First-principles data

Calculations on the gas-phase protolysis MoOCl4 + HBr → MoOBrCl3 + HCl with ωB97X-D3(BJ) yield an entropy of reaction at 298 K and 1 bar of 10.9 J/(mol K) and a ΔZPVE from reactants to products of 0.5 kJ/mol. With ωB97X-D3(BJ), we obtain for the gas-phase reaction MoCp2 + B(OH)(OSiH3)2 → MoH(OB(OSiH3)2)Cp2 (second reactant: a molecular model of boron's hydroxyl; surface modeled: silica) an entropy of reaction at 298 K and 1 bar of -208.3 J/(mol K) and a ΔZPVE from reactants to products of 6.7 kJ/mol. Calculations on the gas-phase ligand exchange Pt(MeCp)(CH3)3 + SiH3N(CH3)2 → Pt(N(CH3)2)(MeCp)(CH3)2 + SiH3CH3 with ωB97X-D3(BJ) yield an entropy of reaction at 298 K and 1 bar of -40.5 J/(mol K). With ωB97X-D3(BJ), we obtain for the gas-phase formation of SiHI2NHN(CH3)2 and H2 from SiH2I2 and (CH3)2NNH2 by protonolysis an entropy of reaction at 298 K and 1 bar of -51.7 J/(mol K) and a ΔZPVE from reactants to products of -20.8 kJ/mol. With ωB97X-D3(BJ), we obtain for the gas-phase ligand-exchange reaction GeCl4 + BBr3 → GeBrCl3 + BBr2Cl an entropy of reaction at 298 K and 1 bar of 20.1 J/(mol K) and a ΔZPVE from reactants to products of 0.3 kJ/mol. With ωB97X-D3(BJ), we obtain for the gas-phase ligand exchange Pt(CH3)3Cp + SiH2Cl2 → Pt(CH3)2CpCl + SiH2ClCH3 an entropy of reaction at 298 K and 1 bar of -6.6 J/(mol K). With ωB97X-D3(BJ), we obtain for the homogeneous gas-phase silylation step SiBr4 + Si2Cl6 → SiBr3SiCl3 + SiBrCl3 an entropy of reaction at 298 K and 1 bar of 13.3 J/(mol K) and a ΔZPVE from reactants to products of 0.2 kJ/mol. With ωB97X-D3(BJ), we obtain for the gas-phase protolysis MoO2(acac)2 + HN(CH3)2 → MoO2(N(CH3)2)(acac) + Hacac (Hacac: acetylacetone (enol), acac: acetylacetonate) an entropy of reaction at 298 K and 1 bar of 23.1 J/(mol K) and a ΔZPVE from reactants to products of -1.3 kJ/mol.